Simulation summary

InPd2Ba (space group Pnma, #62) | r²SCAN | net magnetic moment μ 0.00 μB/atom
Ga2Pt3Er (space group P6_3/mmc, #194) | r²SCAN (remark: 4f moments left out) | net magnetic moment μ 0.00 μB/atom
CoTeO4 (space group P2_1/c, #14) | r²SCAN | net magnetic moment μ 0.00 μB/atom
La2CuFeO6 (space group P21/c) | r²SCAN | net magnetic moment μ 0.30 μB/atom
InV2C (space group P6_3/mmc, #194) | r²SCAN | net magnetic moment μ 0.00 μB/atom
fluorophenol (space group P2_1, #4) | HSE06+D3 | net magnetic moment μ 0.00 μB/atom
Zn3Rh4As (space group P4/mmm, #123) | r2SCAN+rVV10 | net magnetic moment μ 0.00 μB/atom
MgLiSb (space group P6_3mc, #186) | r²SCAN | net magnetic moment μ 0.00 μB/atom
Bi2Ge3Se6 (space group R3m, #160) | optB86b-vdW | net magnetic moment μ 0.00 μB/atom
HfTe (space group P-6m2, #187) | r²SCAN | net magnetic moment μ 0.00 μB/atom
BaFe2(P2O7)2 (space group P-1) | r2SCAN+U | net magnetic moment μ 0.00 μB/atom
SnMnO4 (space group Cmmm, #65) | r2SCAN+U | net magnetic moment μ 0.00 μB/atom